Simulation summary

Formula, Space group, Case, Theory, Remark, Result, lab value
Co4CuIn3, "P4/mmm, No. 123", -, r²SCAN, -, density 9.327 g/cm3; average nearest-neighbor distance 2.592 angstrom; a 3.109 angstrom; c-axis lattice parameter 11.86 angstrom; avg. NN distance at the Cu site (8 neighbors) 2.502 angstrom, -
VHfS4, I-4, -, r²SCAN, -, density 3.701 g/cm3; average nearest-neighbor distance 2.245 angstrom; a 5.596 angstrom; c-axis lattice parameter 10.25 angstrom; avg. NN distance at the Hf site (4 neighbors) 2.398 angstrom, -
PtBiSn6, "R-3, No. 148", -, PBEsol, -, density 8.711 g/cm3; average nearest-neighbor distance 2.733 angstrom; a 6.925 angstrom; c-axis lattice parameter 15.37 angstrom; avg. NN distance at the Bi site (6 neighbors) 3.111 angstrom, -
Pb4ZnSe4Te, "P3m1, No. 156", -, PBEsol, -, density 7.692 g/cm3; average nearest-neighbor distance 2.796 angstrom; a 4.313 angstrom; c-axis lattice parameter 17.93 angstrom; avg. NN distance at the Zn site (6 neighbors) 3.119 angstrom, -
CrAl, "I41/amd, No. 141", -, PBEsol, -, density 4.725 g/cm3; average nearest-neighbor distance 2.489 angstrom; a 3.511 angstrom; c-axis lattice parameter 18.01 angstrom; avg. NN distance at the Al site (2 neighbors) 2.489 angstrom, -
C6H7BrO3, "P1, No. 1", -, HSE06+D3, -, density 2.007 g/cm3; average nearest-neighbor distance 1.197 angstrom; a 5.598 angstrom; lattice parameter b 5.656 angstrom; c-axis lattice parameter 6.143 angstrom; average Br-site bond length (first coordination sphere) 1.930 angstrom, -
Pd5Ag2S, "I4mm, No. 107", -, PBEsol, -, density 10.49 g/cm3; average nearest-neighbor distance 2.373 angstrom; a 6.764 angstrom; c-axis lattice parameter 5.398 angstrom; avg. NN distance at the S site (9 neighbors) 2.685 angstrom, -
VMnFeGa, "P-43m, No. 215", -, r²SCAN, doubtful, density 7.196 g/cm3; average nearest-neighbor distance 2.554 angstrom, -
Hf3TiIr6, "Amm2, No. 38", -, r²SCAN, -, density 17.52 g/cm3; average nearest-neighbor distance 2.667 angstrom; a 4.636 angstrom; lattice parameter b 4.640 angstrom; c-axis lattice parameter 15.30 angstrom; avg. NN distance at the Ir site (10 neighbors) 2.845 angstrom, -
MgPb3Se2Te2, "Cmm2, No. 35", -, r²SCAN, -, density 6.964 g/cm3; average nearest-neighbor distance 2.832 angstrom; a 8.909 angstrom; lattice parameter b 12.12 angstrom; c-axis lattice parameter 4.679 angstrom; avg. NN distance at the Pb site (4 neighbors) 3.126 angstrom, -
Hf2ZrSnS8, "C2/m, No. 12", -, r2SCAN+D3(BJ), -, density 5.025 g/cm3; average nearest-neighbor distance 2.545 angstrom; a 11.80 angstrom; lattice parameter b 14.61 angstrom; c-axis lattice parameter 8.634 angstrom; lattice angle β of the conventional cell 133.0 deg, -
FeIr2Co, Pmmn, -, PBEsol, -, density 16.94 g/cm3; average nearest-neighbor distance 2.533 angstrom; a 4.158 angstrom; lattice parameter b 5.311 angstrom; c-axis lattice parameter 4.431 angstrom; avg. NN distance at the Fe site (12 neighbors) 2.582 angstrom, -
Ti2PdNi3Al2, "P3m1, No. 156", -, r²SCAN, -, density 6.521 g/cm3; average nearest-neighbor distance 2.442 angstrom; a 4.039 angstrom; c-axis lattice parameter 7.789 angstrom; avg. NN distance at the Ti site (14 neighbors) 2.816 angstrom, -
ZrCo2Si2, "I4/mmm, No. 139", -, PBEsol, -, density 6.702 g/cm3; average nearest-neighbor distance 2.350 angstrom; a 3.703 angstrom; c-axis lattice parameter 9.584 angstrom; avg. NN distance at the Zr site (16 neighbors) 2.949 angstrom, -
Na4K2I5Cl, "C2/m, No. 12", -, HSE06, -, density 3.249 g/cm3; average nearest-neighbor distance 3.173 angstrom; a 8.061 angstrom; lattice parameter b 14.05 angstrom; c-axis lattice parameter 8.047 angstrom; lattice angle β of the conventional cell 109.6 deg, -
K3AlF6, "R-3, No. 148", -, HSE06, -, density 2.698 g/cm3; average nearest-neighbor distance 2.069 angstrom; a 6.165 angstrom; c-axis lattice parameter 14.49 angstrom; d_min(Al–any atom) 1.822 angstrom, -
Ga2AlSbSe3, "Cm, No. 8", -, HSE06, -, density 4.559 g/cm3; average nearest-neighbor distance 2.420 angstrom; a 13.69 angstrom; lattice parameter b 4.006 angstrom; c-axis lattice parameter 7.063 angstrom; lattice angle β of the conventional cell 99.19 deg, -
InPbSb, "R3m, No. 160", -, r²SCAN, -, density 7.718 g/cm3; average nearest-neighbor distance 3.064 angstrom; a 4.433 angstrom; c-axis lattice parameter 33.66 angstrom; avg. NN distance at the Pb site (6 neighbors) 3.253 angstrom, -
In2Al6As7Bi, P3m1, -, r²SCAN, -, density 4.639 g/cm3; average nearest-neighbor distance 2.516 angstrom; a 4.110 angstrom; c-axis lattice parameter 27.53 angstrom; avg. NN distance at the Bi site (4 neighbors) 2.781 angstrom, -
BaAu2, Cmmm, -, r²SCAN, -, density 10.36 g/cm3; average nearest-neighbor distance 3.026 angstrom; a 4.842 angstrom; lattice parameter b 8.375 angstrom; c-axis lattice parameter 4.201 angstrom; avg. NN distance at the Au site (10 neighbors) 3.355 angstrom, -
Cs2CaZn2Te4, "C2/m, No. 12", -, r²SCAN, -, density 4.798 g/cm3; average nearest-neighbor distance 2.969 angstrom; a 17.14 angstrom; lattice parameter b 4.494 angstrom; c-axis lattice parameter 8.974 angstrom; lattice angle β of the conventional cell 108.5 deg, -
Cd2BiPSe6, Cmc21, -, PBEsol, -, density 5.756 g/cm3; average nearest-neighbor distance 2.460 angstrom; a 11.13 angstrom; lattice parameter b 13.70 angstrom; c-axis lattice parameter 7.101 angstrom; average Se-site bond length (first coordination sphere) 2.612 angstrom, -
Cr3Si-type Mo3Si, -, +3% biaxial strain in the (001) plane, r²SCAN, -, density 8.596 g/cm3; average nearest-neighbor distance 2.535 angstrom; shortest center-to-vertex distance in the Si coordination polyhedron 2.713 angstrom; longest Si bond length in the first coordination shell 2.818 angstrom; εzz (z normal to the (001) plane) -1.612 %, "unstrained Mo3Si (A15, Pm-3n): density 8.7 g/cm³"
wolframite-type ScNbO4, P2/c, -, r²SCAN, -, density 4.781 g/cm3; average nearest-neighbor distance 1.944 angstrom; a 4.828 angstrom; lattice parameter b 5.695 angstrom; c-axis lattice parameter 5.101 angstrom; lattice angle β of the conventional cell 91.13 deg, -
Cd3Hg2SSe4, R3m, -, r²SCAN, -, density 6.330 g/cm3; average nearest-neighbor distance 2.632 angstrom; a 4.320 angstrom; c-axis lattice parameter 52.90 angstrom; avg. NN distance at the Hg site (4 neighbors) 2.667 angstrom, -
Hf2Zr7C6, "P1, No. 1", -, r²SCAN, -, density 7.608 g/cm3; average nearest-neighbor distance 2.277 angstrom; a 5.764 angstrom; lattice parameter b 5.764 angstrom; c-axis lattice parameter 8.325 angstrom; average Zr-site bond length (first coordination sphere) 2.318 angstrom, -
SrLuFe2O5, "P4/mmm, No. 123", -, r²SCAN, -, density 6.971 g/cm3; average nearest-neighbor distance 2.086 angstrom; a 3.859 angstrom; c-axis lattice parameter 7.267 angstrom; avg. NN distance at the Lu site (8 neighbors) 2.375 angstrom, -
TiPdNi4, F-43m, +1.2% uniaxial strain along [001], r²SCAN, -, density 8.967 g/cm3; average nearest-neighbor distance 2.457 angstrom; shortest center-to-vertex distance in the Ti coordination polyhedron 2.728 angstrom; longest Ti bond length in the first coordination shell 2.860 angstrom; mean transverse strain ε_trans -0.363 %, -
Hg2SeTe, I212121, -, r²SCAN, -, density 7.769 g/cm3; average nearest-neighbor distance 2.715 angstrom; a 6.379 angstrom; lattice parameter b 6.400 angstrom; c-axis lattice parameter 25.46 angstrom, -
Hf2NbTe6, "C2/m, No. 12", -, r2SCAN+D3(BJ), -, density 7.505 g/cm3; average nearest-neighbor distance 2.839 angstrom; a 17.82 angstrom; lattice parameter b 3.849 angstrom; c-axis lattice parameter 8.288 angstrom; lattice angle β of the conventional cell 108.9 deg, -
PtNiAl2, "Pm-3m, No. 221", -, r²SCAN, -, density 9.765 g/cm3; average nearest-neighbor distance 2.522 angstrom; a 5.938 angstrom, -
Ca4As2ClI, "R3m, No. 160", R3m order with 10% unlike pairs, r²SCAN, -, density 3.376 g/cm3; average nearest-neighbor distance 2.949 angstrom; a 4.369 angstrom; c-axis lattice parameter 84.34 angstrom, -